First-principles data

Formula & Symmetry & Method & P-type doping limit above the valence-band top [eV] & N-type doping limit below the conduction-band bottom [eV] \\
\hline
NaAs & P21/c & the study of doping limits (r2SCAN+rVV10, against HSE06's band edges) & -0.55 & -0.23 \\